First-principles data

1. Ag5Au2Bi (Immm): r2SCAN real dielectric function ε1(633 nm) -17, imaginary permittivity ε″ at 633 nm 15
2. V4Fe3Ru (P4/mmm): r2SCAN stiffness coefficient c11 272 GPa, stiffness coefficient c12 94.3 GPa, stiffness coefficient c13 109 GPa, stiffness coefficient c33 254 GPa, stiffness coefficient c44 95.8 GPa, stiffness coefficient c66 73.3 GPa
3. Sc2BiAs (P63/mmc): r2SCAN imaginary dielectric function ε2 (interband only) at 3 eV 15, imaginary dielectric function ε2 (interband only) at 5 eV 8.5
4. Ba2LuSbO6 (Fm-3m), 121Sb Mössbauer resonance: r2SCAN δIS (Sb, rel. to InSb) 8.41 mm/s, Sb quadrupole interaction eQV_zz 0.00 mm/s
5. La2NiIrZn4 (Amm2): r2SCAN calculated SOC-corrected band gap 0.00 eV
6. tulameenite (FePt2Cu): r2SCAN D(EF) with spin-orbit interaction 0.54 per eV per atom, spin-orbit-corrected cohesive energy E_coh 4.97 eV atom⁻¹
7. Rb2YNpTe4 (P2/m): r2SCAN+rVV10 shortest Y–Te bond length 3.11 Å, shortest Np–Te bond length 3.16 Å, shortest Rb–Te bond length 3.60 Å
8. NiCoV4O12 (P1): r2SCAN+U electric field gradient Vzz at Ni 1.86 ×10²¹ V/m², quadrupole asymmetry parameter for nickel 0.06, magnitude of the Ni quadrupole coupling constant 7.29 MHz, highest zero-field quadrupole resonance frequency of the Ni nuclei 3.65 MHz, electric field gradient Vzz at Co 8.69 ×10²¹ V/m², quadrupole asymmetry parameter for cobalt 0.27
9. KSnVCl6 (P312): r2SCAN+U+rVV10 atomic volume 29 Å3/atom
10. Sr5V3O12Cl (P63/m): r2SCAN E_f -3.1 eV atom⁻¹
11. La4FeO8 (Cmmm): r2SCAN+U logarithmic derivative of the magnetic moment with respect to volume 0.12, inverse volume compressibility 134 GPa
12. C14H10CoN6O4 (Cc): r2SCAN+rVV10 total magnetic moment per atom 0.0 μ_B/atom
13. ordered W0.75Mo0.25 (Immm): r2SCAN 400–700 nm absorption cross section per volume of a sphere in water in the small-particle limit 10 μm²/μm³, 700–1350 nm absorption cross section per volume of a sphere in water in the small-particle limit 5.3 μm²/μm³
14. ScZr2 (C2/m): r2SCAN intraband plasma frequency 2.69 eV, r.m.s. Fermi speed 2.56 ×10⁵ m/s, ρ·λ 19.8 ×10⁻¹⁶ Ω m², lowest Drude plasma frequency 2.26 eV, highest plasma frequency ωp in any direction 3.07 eV, ρλ product along the best axis 15.1 ×10⁻¹⁶ Ω m²
15. CaNiIrGa2 (I-4m2): r2SCAN E_f -0.6 eV atom⁻¹
16. YMg2Al5 (I4/mmm): r2SCAN 4d orbital population per Y atom (occupied states) 2.6, occupied Y 4d band center relative to the Fermi level -2.47 eV, 3p orbital population per Al atom (occupied states) 2.3, occupied Al 3p band center relative to the Fermi level -3.10 eV
17. Y3Ag2Ge4 (C2/m): r2SCAN bare Drude plasma energy 3.33 eV, smallest principal Drude plasma energy ħω_p 2.22 eV, position of the lowest plasmon resonance 14.39 eV, solar energy absorption of an opaque layer 47 %, VLT (10 nm film) 24 %, spectral extent of optical hyperbolicity 0.00 eV
18. La3Mg2Ni4 (C2/m): r2SCAN electric field gradient Vzz at Mg 2.50 ×10²¹ V/m², quadrupole asymmetry parameter for magnesium 0.40, magnitude of the Mg quadrupole coupling constant 12.0 MHz, highest zero-field quadrupole resonance frequency of the Mg nuclei 3.50 MHz
19. TaIrAu (Imm2): r2SCAN average Ta Bader charge 1.56 e, average Ir Bader charge -0.89 e, average Au Bader charge -0.67 e
20. LiSrIn2Cl5 (Cmc21): r2SCAN+rVV10 5s orbital population per In atom (occupied states) 1.9, indium 5s band centre (filled states only, valence band top at zero) -2.42 eV, 5p orbital population per In atom (occupied states) 0.8, 3p orbital population per Cl atom (occupied states) 5.6, chlorine 3p band centre (filled states only, valence band top at zero) -3.16 eV
21. V3MoO6 (R3): r2SCAN+U mean Bader atomic volume of vanadium 7.9 Å³, mean Bader atomic volume of molybdenum 12.0 Å³, mean Bader atomic volume of oxygen 11.7 Å³
22. KLiU2S5 (I4/mcm): r2SCAN sulfur 3p band centre (filled states only, valence band top at zero) -2.73 eV
23. Cd2(SO4)(OH)2 (P21/c): r2SCAN splitting of the top two valence bands 0.00 eV
24. Pr(NO3)3·6H2O (P-1): r2SCAN+rVV10 m*_DOS (electrons) 9.5 m₀, electron effective density of states (Nc) at 300 K 7.4e+20 per cm³, energy difference between the first and second conduction bands 0.01 eV, hole DOS mass mdh 18 m₀, Nv at 300 K 1.9e+21 per cm³, splitting of the top two valence bands 0.00 eV
25. Ti3Si (I4/mmm): r2SCAN atomic volume 16 Å3/atom
26. ordered Mg0.5Hg0.5Te (R3m): r2SCAN+rVV10 bulk elastic modulus 41 GPa
27. CrRh2Al8 (Immm): r2SCAN maximum spin moment within an atomic sphere 1.52 Bohr magnetons
28. Ag3Zn4Al4 (P-1): r2SCAN spectral extent of optical hyperbolicity 0.00 eV, mean imaginary part of the interband dielectric function from 800 to 2500 nm 61
29. CaLa2S4 (I-42d): r2SCAN conduction-band effective mass 0.83 m₀
30. IBr3Cl2 (C2/c): r2SCAN+rVV10 E_f -0.1 eV atom⁻¹
31. CaNi12P6 (R-3m): r2SCAN 450 nm reflectance 41 %, 550 nm reflectance 42 %, 633 nm reflectance 47 %, 650 nm reflectance 48 %
32. SrRh2SnSb (P4/nmm): r2SCAN D(EF) with spin-orbit interaction 0.72 per eV per atom